With r2SCAN meta-GGA, we obtain for the (10-10) surface of DyCuGe in P63mc (ending in CuGe over 2 Dy) an outer atoms move out from slab middle (Cu) of -0.14 Å and an outer atoms move out from slab middle (Ge) of -0.06 Å.
With r2SCAN meta-GGA, we obtain for the (11-1) surface of YTaO4 in P21/c (ending in O over O and O) an outer atoms move out from slab middle (O) of 0.00 Å.
Calculations on a (0 0 1)-oriented surface of BaMg4Ge3 in No. 123 (terminated by a half layer of Ba over Ge) with r2SCAN meta-GGA yield an outer atoms move out from slab middle (Ba) of -0.02 Å.
Calculations on a (10-10)-oriented surface of Nb10Si7 in No. 162 (terminated by 2 Si over 2 Nb) with r2SCAN meta-GGA yield an outer atoms move out from slab middle (Si) of -0.02 Å.
With r2SCAN meta-GGA, we obtain for a (0 1 1)-oriented surface of Na4MoO2N2 in No. 2 (terminated by Na over Na and N) an outer atoms move out from slab middle (Na) of -0.01 Å.
With r2SCAN+rVV10, we obtain for the (101) surface of AgMg2GaTe4 in I-42m (ending in half a plane of Ag over Te) an outer atoms move out from slab middle (Ag) of -1.13 Å.
With r2SCAN meta-GGA, we obtain for a (0 1 0)-oriented surface of Zr3InC in No. 63 (terminated by a half layer of In over 2 Zr) an outer atoms move out from slab middle (In) of -0.09 Å.
With r2SCAN meta-GGA, we obtain for a (1 0 0)-oriented surface of Zr2Ga in No. 140 (terminated by Zr over Ga) an outer atoms move out from slab middle (Zr) of -0.27 Å.